formula	symmetry	system	method	r<sub>min</sub>(P–S), charge state q = 0 [Å]	r<sub>min</sub>(P–S), charge state q = -1 [Å]
3R-MoS<sub>2</sub>	R3m	P in an interstitial position	HSE06	1.91	1.88